Computed values

rubidium copper fluoride (Rb2CuF5) in P4/mmm, tetragonal
functional: DFT (r2SCAN)
max. atomic spin moment ms: 1.156 Bohr magnetons

TeI4 (tellurium(IV) iodide) in P-1, triclinic, I-site Se (SeI) (1-fold site), site fraction 1/24
functional: SOGGA
max. atomic spin moment ms: 0.165 Bohr magnetons